Simulation summary

| compound | case | functional | remark | result |
|---|---|---|---|---|
| a-Al₂O₃ (7.2 OH/nm²) | C atom (bonded to 2 H, C and Ru) of intact adsorbed RuCpEt(CO)2, θ = 0.90 nm⁻² | r2SCAN ΔSCF on r2SCAN+rVV10 geometries | its lab check passed, but had no case like this; one small patch, and a learned potential made the glass; the surface is metastable, as it has a lower form | C 1s BE (vs. E_vac of the adsorbate-free surface, one-point calibration to experiment) 289.27 eV |
| gas-phase ligand exchange Ir(acac)(CO)2 + SiH3N(CH3)2 → Ir(N(CH3)2)(CO)2 + SiH3OC(CH3)(CHC(CH3)(O)) | acac: acetylacetonate | ωB97X-D3(BJ) | - | d(Ir-O) for the reacting bond of reactant 1 2.04 angstrom; MBO(Ir–O) for the reacting bond in the first reactant 0.94; Hirshfeld charge of Ir in the first reactant 0.09 e; bond distance d(Si–N) (reactant 2, reacting bond) 1.72 angstrom; Si-N Mayer BO (reacting bond, reactant 2) 1.11; Hirshfeld atomic charge q(Si) in the second reactant 0.34 e |
| MgO in the B1 (NaCl) phase | (001) thin film commensurately strained to VN, film space group I4/mmm | r2SCAN+rVV10 | not checked against measurements | calculated E_gap 6.0 eV |
| the gas-phase dissociation BCl2(OtBu)⁺ → BCl2 + OtBu⁺ (rearranged) | - | ωB97M-V//ωB97X-D3(BJ) | not checked against measurements | E_diss at 0 K 1.61 eV |
| hexagonal ZnO (P63mc) with B substituting for 6.25% of the Zn atoms (2.6×10²¹ cm⁻³) | neutral dopants on a regular lattice, r2SCAN cell of the dopant-free crystal, SOC off | HSE06 on r2SCAN geometries | this method missed its lab check | optical band gap widening of the undoped host with the same number of electrons in the rigid-band model 1.999 eV; electron effective mass from the plasma frequency (undoped host, rigid bands, same n) 0.550 m₀; rigid-band unscreened plasma energy of the pristine host at equal electron density 2.57 eV |
| amorphous Ga2O3 | Ga atom (bonded to 5 O at 1.84 to 2.06 Å), defect-free, quenched sample 1 | r2SCAN with semicore states | such values missed their lab check; a learned potential made the glass | quadrupole interaction constant C_Q of the ⁷¹Ga nucleus 15.3 MHz |
| NH3 adsorbed on GaN(10-10), with one NH2 on each top Ga and one H on each top N | coverage 1.01 per nm², intact | RPBE-D3//r2SCAN+rVV10 | not checked against measurements | energy of adsorption, negative when adsorption is favorable -0.38 eV |
| post-reaction complex of the abstraction RuCl₂(CO)₃ + H → RuCl(CO)₃ + HCl in the gas phase | 2S+1 = 2 | PBE0-D3(BJ)//ωB97X-D3(BJ) | not checked against measurements | 298 K enthalpy referenced to the isolated reactants -170.3 kJ mol⁻¹ |
| gaseous YCl3(SMe2)⁻ | doublet, in loosely held pieces, anion of: trichloro(dimethyl sulfide)yttrium | ωB97X-D3(BJ) | - | Hirshfeld charge of the yttrium atom 0.45 e; Hirshfeld net atomic charge on each chlorine -0.38 e; Hirshfeld spin density on Y 0.05; min. Hirshfeld spin on one Cl atom 0.00; maximum Hirshfeld spin population on a single Cl atom 0.01 |
| MeOH adsorbed on amorphous SiO2 with 4.1 F per nm² | coverage 0.69 per nm², intact | ωB97M-V//r2SCAN+rVV10 | not checked against measurements; one small patch, and a learned potential made the glass; the surface is metastable, as it has a lower form | energy of adsorption, negative when adsorption is favorable -0.50 eV |
| gas-phase reaction AlCl2F → AlClF + Cl | - | ωB97M(2)//PBE0-D3(BJ) | not checked against measurements | reaction enthalpy at 298 K 479.2 kJ mol⁻¹ |
| gas-phase reaction ScCl3(C2H4) → ScCl3 + C2H4 | - | a collision-limit estimate on r2SCAN-D4//PBE0-D3(BJ) | not checked against measurements | upper bound on log10(k∞/s⁻¹) at 200 °C 8.0; upper bound on log10(k∞/s⁻¹) at 300 °C 9.5; upper bound on log10(k∞/s⁻¹) at 400 °C 10.5 |